DFT results

Task: estimate the BEEF-vdW result for LaYCI2 [R3m].
Answer: enthalpy of formation -0.94 eV/atom

Q: What does r²SCAN give for TaW4C5 [R-3m] (spin polarization neglected)?
A: The enthalpy of formation is -0.17 eV/atom.